{"formula": "ZnO (P63mc) with Sb on 2.78% of the Zn sites (1.2×10²¹ cm⁻³)", "case": "periodic array of neutral dopants, at the undoped r2SCAN lattice, site symmetry 3m, no spin-orbit coupling", "xc": "LAK on r2SCAN geometries", "remark": "not checked against measurements; another form is close in energy, and other methods may prefer it; one dopant per cell can't show mixed charge states", "free-electron-to-donor ratio n/N_D": 1}
{"formula": "surface reaction SiI3N(C(CH3)(NCH(CH3)2))(CH(CH3)2)(ads) → iPr-AMD(ads) + SiI3(ads) on δ-Ni2Si(100) with Ni termination (lattice parameters b < a < c)", "case": "iPr-amd: N,N'-diisopropylacetamidinate", "xc": "optB88-vdW//rev-vdW-DF2", "remark": "the same calculation in rev-vdW-DF2 missed its lab check; a lower, chelated state may have been missed; the path may rise further; only an estimate, as no saddle converged; further bonds break past the saddle", "forward activation barrier from the adsorbed reactant [eV]": 0.06}
{"formula": "α-quartz SiO2", "sg": "P3221", "case": "Ga migration by the interstitial mechanism, path: the lowest for long-range travel along one line, charge +3", "xc": "PBEsol", "remark": "a rival form or path lies close; not checked against measurements", "ΔP_min, lowest principal value of the transition-state elastic dipole tensor less the orientational average of the ground-state one (P > 0 for expansion) [eV]": -3.9, "intermediate principal value of the saddle-point elastic dipole tensor relative to the orientation-averaged ground state (positive = expansive) [eV]": -2.0, "largest eigenvalue of ΔP_ij = P_ij(saddle) − ⟨P_ij(ground state)⟩ averaged over orientations (positive for lattice expansion) [eV]": 2.6}
{"formula": "interstitial chlorine in amorphous indium gallium zinc oxide (In:Ga:Zn = 1:1:4)", "case": "at a site where it rests at charge -1 as a chloride ion, with Cl bonded to Zn at 2.42 Å, In at 2.60 Å, Zn at 2.71 Å, Fermi level at the conduction band minimum, against ½Cl2", "xc": "r2SCAN", "remark": "a learned potential made the glass; not checked against measurements; one site in one model", "formation energy in charge state -1 [eV]": -1.46}
{"formula": "the reaction CH2NH* → CHNH* + H* on Si/Ti-terminated Ti5Si3(0001)", "xc": "rev-vdW-DF2", "remark": "the program warned about an electronic state", "length of the breaking C-H bond in the transition state [Å]": 1.69, "magnitude of the imaginary vibrational wavenumber at the saddle point, slab kept rigid [cm^-1]": 789, "net atomic Bader charges summed over the adsorbate in the transition state [e]": -1.52, "zero-point energy correction to the forward activation energy [eV]": -0.12}
{"formula": "gas-phase dissociative ionization e⁻ + GaMe2(CF3) → GaMe2 + CF3⁺ + 2 e⁻", "xc": "B2GP-PLYP-D3(BJ)//ωB97X-D3(BJ)", "remark": "not checked against measurements", "thermodynamic energy threshold E_thr at 0 K [eV]": 12.33}
{"formula": "a-InGaZnO4 at a low density of 5.24 g/cm³", "case": "O atom (bonded to 3 Ga; 3.20 Å from the defect) at an O vacancy (charge +2; the missing O was bonded to 1 In, 1 Ga and 1 Zn; nearest metals In at 2.6 Å, Zn at 2.9 Å and Zn at 3.4 Å)", "xc": "r2SCAN", "remark": "not checked against measurements; a learned potential made the glass; includes a lasting rearrangement of the glass; without the cell's charged background, about 0.2 eV higher per unit of positive charge; with the core hole its sign may differ", "initial-state oxygen 1s core-electron binding energy minus its mean value in the film without defects [eV]": 0.48, "initial-state ΔBE(O 1s) vs. the same atom without the defect [eV]": 0.24}
{"formula": "COOH(a) → COH(a) + O(a) on the Ru(0001) facet", "xc": "RPBE//rev-vdW-DF2", "remark": "not checked against measurements", "ΔE_r (each adsorbed species calculated separately) [eV]": -0.57}
{"formula": "(3-aminopropyl)triethoxysilane adsorbed on amorphous Si3N4 with 4.3 NH2 and 4.3 NH per nm²", "case": "coverage 0.43 per nm², intact", "xc": "ωB97M-V//r2SCAN+rVV10", "remark": "not checked against measurements; one small patch, and a learned potential made the glass; the surface is metastable, as it has a lower form; a bond of the surface opens", "adsorbate binding energy E_b (more negative = stronger binding) [eV]": -1.22}
{"formula": "zinc-blende GaAs", "sg": "F-43m", "case": "Sb on Ga's site, charge +1, 1 unpaired electron, no free-carrier scattering, 1e20 defects/cm³", "xc": "HSE06 (partly with r2SCAN force constants) + T-matrix and Boltzmann transport", "remark": "the same calculation in r2SCAN missed its lab check on dopants that give free carriers; the defect's scattering is probably a little low; leaves out scattering by the defect's spin or reorientation; from a small supercell, whose images affect the defect strongly", "κ_ph at T = 200 K [W/m-K]": 28.1, "κ_ph at T = 400 K [W/m-K]": 16.9, "κ_ph at T = 600 K [W/m-K]": 12.1}
{"formula": "surface-bound CH2CCH on (10-11)-oriented hexagonal MoSi2 with silicon termination", "xc": "rev-vdW-DF2", "remark": "this method missed its lab check", "formation energy with CH4(g) and H2(g) as reference states [eV]": 2.60}
{"formula": "a 6-layer stack of InSe in AbbA BccB CaaC AbbA BccB CaaC stacking", "case": "sites lettered from the bottom, anions in capitals", "xc": "optB86b-vdW", "remark": "not checked against measurements", "VB edge position relative to E_vac on the upper side [eV]": -5.544, "CBM vs. vacuum (top surface) [eV]": -5.000}
{"formula": "corundum (alumina)", "case": "defect pair of substitutional Ge on the Al site and an O vacancy, charge 0, spin 1/2, about C1 symmetry, nucleus: O with 4 Al at 1.86 to 1.99 Å, 3.82 Å from the atom with the most spin", "xc": "DD-PBE0 on HSE06 geometries", "¹⁷O A_iso [MHz]": -31.9, "anisotropic part b of the ¹⁷O hyperfine interaction (A∥ = a_iso + 2b) [MHz]": -3.68, "¹⁷O quadrupolar coupling constant C_Q [MHz]": 2.40, "net unpaired spin inside the atomic Voronoi polyhedron [electrons]": 0.035}
{"formula": "bare monoclinic HfO2(-111)", "case": "surface Hf atom (bonded to 6 O, and to O of the adsorbate; 1.2 Å below the adsorbate-free surface's top heavy atom) beside reacted H2O (split into OH (on Hf) and H (on O)), coverage 0.76 per nm²", "xc": "r2SCAN on r2SCAN+rVV10 geometries", "remark": "other products may be lower", "ground-state q_Bader(Hf) [e]": 2.65, "Bader atomic charge q(Hf) in the core-hole final state, hole charge counted [e]": 2.79}
{"formula": "zinc-blende indium arsenide", "case": "P at an interstitial site", "xc": "HSE06", "nearest-neighbor P-As distance (charge state +1) [Å]": 2.32}
{"formula": "superlattice built from repeated rutile TiO2/SnO2 (001) bilayers", "case": "1 and 1 cation planes in turn, stress-free, space group Cmm2, the ideal rutile cell's axes a ≤ b, single domain at 0 K and fixed strain", "xc": "LDA", "remark": "the same calculation in r2SCAN+rVV10 missed its lab check; seems to include a switch that may be irreversible; the cell is polar, so this may be a frozen ferroelectric's response; undoped rutile TiO2 comes out much too soft", "dielectric constant perpendicular to the layers from a finite difference between ±1 MV/cm": 251, "polarization induced by 1 MV/cm (normal to the layers, in the stiffer sense) [μC/cm²]": 5.46, "energy density stored at 1 MV/cm (normal to the layers, in the stiffer sense) [J/cm³]": 2.47, "polarization induced by 1 MV/cm (normal to the layers, in the softer sense) [μC/cm²]": 38.77, "energy density stored at 1 MV/cm (normal to the layers, in the softer sense) [J/cm³]": 2.54}
{"formula": "gas-phase reaction AlH2(tBu) → AlH3 + Me2C=CH2", "xc": "transition-state theory on r2SCAN-D4//PBE0-D3(BJ)", "remark": "not checked against measurements", "lg(k∞/s⁻¹) at T = 200 °C": 1.6, "lg(k∞/s⁻¹) at T = 300 °C": 3.5, "lg(k∞/s⁻¹) at T = 400 °C": 4.9}
{"formula": "gas-phase reaction Zr(MeCp)H3 → Zr(MeCp)H2 + H", "xc": "PBE0-D3(BJ)", "remark": "not checked against measurements", "bond-breaking enthalpy at 298 K [kJ mol⁻¹]": 295.2, "entropy of reaction, ΔS_rxn (T = 298 K, P = 1 bar) [J/(mol K)]": 124}
{"formula": "W(110) (clean surface)", "case": "(cyclopentadienyl)tris(dimethylamido)hafnium adsorbed on a full inhibitor layer of methanethiol (bound by MeSH → CH3S* + ½ H2; 8.1 per nm²), less one molecule per cell,, cell footprint 1.48 nm²", "xc": "transition-state theory on optB88-vdW//r2SCAN+rVV10", "remark": "not checked against measurements; the reference layer relaxed to a lower form; with estimated vibrations", "base-10 logarithm of the rate constant for desorption of the intact molecule in s⁻¹ at 150 °C": 10.0, "base-10 logarithm of the rate constant for desorption of the intact molecule in s⁻¹ at 250 °C": 11.8, "base-10 logarithm of the rate constant for desorption of the intact molecule in s⁻¹ at 350 °C": 13.0}
{"formula": "transfer of one Cl atom from adsorbed cyclo[CH(SiCl)CHCHCHCH] to the surface, giving cyclo[CH(Si)CHCHCHCH]*, on the silicon-terminated (110) facet of Mo3Si", "xc": "optB88-vdW//rev-vdW-DF2", "remark": "not checked against measurements", "ΔE_r (each adsorbed species calculated separately) [eV]": 0.32}
{"formula": "the gas-phase ion-pair formation e⁻ + GaHF2 → GaHF⁺ + F⁻ + e⁻", "xc": "r2SCAN-D4//ωB97X-D3(BJ)", "remark": "not checked against measurements", "thermodynamic energy threshold E_thr at 0 K [eV]": 10.16}
{"formula": "gaseous TeOCl", "case": "name: chlorooxotellurium", "xc": "ωB97X-D3(BJ)", "Hirshfeld charge on Te [e]": 0.50, "Hirshfeld charge on O [e]": -0.35, "Hirshfeld charge on Cl [e]": -0.15, "Hirshfeld spin on Te": 0.57, "Hirshfeld spin on O": 0.38, "Hirshfeld spin on Cl": 0.05}
{"formula": "borosilicate glass with 4 B per 15 Si and one extra K atom", "case": "net charge +1, Fermi energy at midgap, cell average over ground-state sites", "xc": "r2SCAN", "remark": "not checked against measurements; the glass is a bond-switching model", "incorporation energy with respect to bulk K [eV]": -2.40, "solution energy relative to a free K atom [eV]": -3.25}
{"formula": "the gas-phase dissociative ionization e⁻ + CH2FI → CH2F + I⁺ + 2 e⁻", "xc": "r2SCAN-D4//ωB97X-D3(BJ)", "thermodynamic energy threshold E_thr at 0 K [eV]": 12.54}